Crystal	Symmetry	System	Theory	Remark	Result
sphalerite (ZnS)	-	missing Zn atom complexed with Cl on the S site (VZn–ClS), charge -1, atom: S with 3 Zn at 2.26 to 2.27 Å, 2.2 Å from the defect	HSE06 ΔSCF on r2SCAN geometries	such values missed their lab check, which had only other elements	binding-energy shift of the S 2p photoemission peak from its position in the defect-free material -1.27 eV
diamond cubic Si	Fd-3m	Au on Si's site next to interstitial Li, in its lowest form at each charge	r2SCAN meta-GGA	the spin is unsure	acceptor ionization energy (0/−1) 0.56 eV; pressure dependence of the (0/-1) level above EV, d(ET − EV)/dP -2 meV/GPa; pressure dependence of the (0/-1) level depth below EC, d(EC − ET)/dP -16 meV/GPa
gas-phase dissociative electron attachment e⁻ + WCl4(OiPr)2 → WCl4(OiPr)⁻ + OiPr	-	-	ωB97M-V//ωB97X-D3(BJ)	not checked against measurements; far from the other functionals	thermochemical threshold at 0 K -0.13 eV
TiN(111), with a full layer of NH in the places of the next N	-	C atom (in C2H5Zn; bonded to 3 H and C) of the adsorbed product of the step N-H* + ZnEt2 → N-ZnEt* + C2H6, coverage 1.08 per nm²	RPBE ΔSCF on r2SCAN+rVV10 geometries	not checked against measurements; an idealized termination; the product may have lower forms; the hole is probably overscreened in this small cell	ΔBE (C 1s, adsorbate-free surface WF added) vs. C bonded to 3 H and C in DEZn gas -2.22 eV
p(2×2) asymmetric-dimer reconstruction of clean Ge(100)	-	N atom (bonded to H and 2 C, and to Ge of the surface) of intact adsorbed HNMe2, coverage 0.78 per nm²	HSE06 ΔSCF on r2SCAN+rVV10 geometries	not checked against measurements	ΔEB(N 1s) vs. gas-phase HNMe2 N bonded to H and 2 C 0.83 eV
[Mn(C₂H₅NO₂)(OH)(H₂O)₄]²⁺ in aqueous solution	-	octahedral, quintet, ligand bound by 1 carboxyl O, protonated at amine N; ligand, in any protonation state: glycinate	B3LYP-D4/C-PCM with no outer waters	-	d(O–H) of the most positively charged hydrogen 0.973 Å; vibrational zero-point energy 513.4 kJ mol⁻¹; coordination number of manganese 6
wurtzite GaN	No. 186	interstitial Li atom complexed with Li on the Ga site (Liᵢ–Li_{Ga}), charge 0, spin 1/2, about Cs symmetry, nucleus: Ga with 4 N at 1.94 to 1.95 Å, 4.37 Å from the atom with the most spin, mean of 2 alike	HSE06 hybrid DFT	-	⁶⁹Ga quadrupole coupling constant 4.06 MHz; asymmetry parameter η 0.32; spin density integrated over the atom's Voronoi cell 0.001 electrons; Nd↑ − Nd↓ in the atom's PAW sphere 0.001 electrons
parallel bilayer of H-WTe2 midway between AbA BcB and AbA CaC stacking	-	sites lettered from the bottom, anions in capitals	DFT-LDA	not checked against measurements	energy relative to AbA BcB stacking 24.72 meV per unit cell; vdW gap d_vdW (atomic plane to atomic plane) 3.537 Å